Calculated properties

monoclinic Nb2VCr21 (C2/m) / HSEsol (remark: doubtful: it includes the strain energy of another functional's geometry) / excess enthalpy over a mechanical mixture of P4/mmm VCr7 and P4/mmm NbCr7 3.302 meV per atom